First-principles data

crystal  system  theory  remark  dissociation energy (T = 0 K) [eV]
dissociation of MoF₃Cl₃⁻ into MoF₂Cl₃⁻ and F in the gas phase  -  ωB97M-V//ωB97X-D3(BJ)  not checked against measurements; unsure, as CCSD(T) disagrees  3.66
unimolecular decomposition of the free SiClBr cation to Br + SiCl⁺  -  ωB97M-V//ωB97X-D3(BJ)  not checked against measurements  1.43
gas-phase dissociation SnMe3(NMe2)⁻ → SnMe2(NMe2) + CH3⁻  -  ωB97M-V//ωB97X-D3(BJ)  not checked against measurements; the ion is at best metastable  2.29
dissociation of SiBr₃I⁻ into SiBr₂I⁻ and Br in the gas phase  -  ωB97M-V//ωB97X-D3(BJ)  not checked against measurements  1.87
gas-phase dissociation Hf(NH2)2(NMe2)⁻ → Hf(NH2)2 + NMe2⁻  -  ωB97M-V//ωB97X-D3(BJ)  not checked against measurements; the spin-orbit correction may lower a closed shell slightly too much  3.44
SrF⁺ → F⁺ + Sr (gas phase)  -  ωB97M-V//ωB97X-D3(BJ)  not checked against measurements  17.53
dissociation of CoF₂Cl⁻ into CoF₂⁻ and Cl in the gas phase  -  ωB97M-V//ωB97X-D3(BJ)  not checked against measurements  4.07
dissociation of TeI₄⁻ into TeI₃⁻ and I in the gas phase  -  ωB97M-V//ωB97X-D3(BJ)  not checked against measurements  0.76
gas-phase dissociation Me-amd⁺ (rearranged) → CH3NCNCH3 + CH3⁺  parent molecule: the neutral radical of the N,N'-dimethylacetamidinato ligand  ωB97M-V//ωB97X-D3(BJ)  not checked against measurements  2.71
gas-phase dissociation As(tBu)⁺ (rearranged) → As + tBu⁺  -  ωB97M-V//ωB97X-D3(BJ)  not checked against measurements  0.95
gas-phase dissociation InH(OMe)⁻ → InH + OCH3⁻  -  ωB97M-V//ωB97X-D3(BJ)  not checked against measurements  2.14
dissociation of HCNH⁺ into NH⁺ and CH in the gas phase  parent molecule: iminomethyl radical  ωB97M-V//ωB97X-D3(BJ)  not checked against measurements; a ground state's spin is unsure  13.39
gas-phase dissociation AlF3(SMe2)⁻ (in loosely held pieces) → AlF2(SMe2)⁻ (as loosely held pieces) + F  -  ωB97M-V//ωB97X-D3(BJ)  not checked against measurements  6.37
gas-phase dissociation CF3CH=CHCF3⁺ → CF3CHCHCF2⁺ + F  parent molecule: (E)-1,1,1,4,4,4-hexafluoro-2-butene  ωB97M-V//ωB97X-D3(BJ)  not checked against measurements  1.58
the gas-phase dissociation GaH3(NMe3)⁻ (in loosely held pieces) → GaH2(NMe3)⁻ + H  -  ωB97M-V//ωB97X-D3(BJ)  not checked against measurements; the ion is at best metastable; a dipole-bound anion wouldn't show in this basis  2.37
gas-phase reaction C₂F₅Br⁻ → CF₂Br⁻ + CF₃  parent molecule: bromopentafluoroethane  ωB97M-V//ωB97X-D3(BJ)  not checked against measurements  2.67
dissociation of TaHF⁻ into TaF and H⁻ in the gas phase  -  ωB97M-V//ωB97X-D3(BJ)  not checked against measurements  3.09
neutral loss of TaCl₂Br₂ from rearranged gaseous TaCl₃Br₂⁺ yielding Cl⁺  -  ωB97M-V//ωB97X-D3(BJ)  not checked against measurements  6.96
gas-phase dissociation Se(NMe2)(OH)⁺ → Se(NMe2) + OH⁺  -  ωB97M-V//ωB97X-D3(BJ)  not checked against measurements  7.79
gas-phase dissociation Zn(Me-amd)2⁻ (rearranged) → Zn(Me-amd)⁻ (rearranged) + Me-amd  Me-amd: N,N'-dimethylacetamidinato  ωB97M-V//ωB97X-D3(BJ)  not checked against measurements; the ion is at best metastable  1.91
gas-phase dissociation tBuNHNH2⁺ → (CH3)2CNHNH2 + CH3⁺  parent molecule: tert-butylhydrazine  ωB97M-V//ωB97X-D3(BJ)  not checked against measurements  5.98
the gas-phase dissociation HiPr-fmd⁺ → CH3CHNHCHNCH(CH3)2⁺ + CH3  parent molecule: N,N'-diisopropylformamidine  ωB97M-V//ωB97X-D3(BJ)  not checked against measurements  1.31
the gas-phase dissociation SiHClBr2⁻ → SiClBr2 + H⁻  -  ωB97M-V//ωB97X-D3(BJ)  not checked against measurements  3.87
gas-phase dissociation BMe(OH)2⁺ → BMe(OH)⁺ + OH  -  ωB97M-V//ωB97X-D3(BJ)  not checked against measurements  1.87
dissociation of COBr₂⁻ into COBr and Br⁻ in the gas phase  -  ωB97M-V//ωB97X-D3(BJ)  not checked against measurements  0.93
the gas-phase dissociation ZnMe2(NMe3)⁺ → ZnMe(NMe3)⁺ + CH3  -  ωB97M-V//ωB97X-D3(BJ)  not checked against measurements  0.34
H⁻ + CHF₂OCH₂ dissociation channel of the weakly bound gas-phase adduct CHF₂OCH₃⁻  parent molecule: difluoromethyl methyl ether  ωB97M-V//ωB97X-D3(BJ)  not checked against measurements; the ion is at best metastable  3.41
the gas-phase dissociation SbH2(OEt)⁺ → SbH(OEt)⁺ + H  -  ωB97M-V//ωB97X-D3(BJ)  not checked against measurements  1.46
dissociation of SrF₂⁻ into SrF and F⁻ in the gas phase  -  ωB97M-V//ωB97X-D3(BJ)  not checked against measurements  3.22
gas-phase dissociation InMe(OSiMe3)⁺ → In(OSiMe3)⁺ + CH3  -  ωB97M-V//ωB97X-D3(BJ)  not checked against measurements  2.68
the gas-phase dissociation WF5(NHMe)⁻ → WF4(NHMe) + F⁻  -  ωB97M-V//ωB97X-D3(BJ)  not checked against measurements  3.66
the gas-phase dissociation NiBr(NH2)⁺ → Ni(NH2)⁺ + Br  -  ωB97M-V//ωB97X-D3(BJ)  not checked against measurements; a ground state's spin is unsure; spin-contaminated  1.74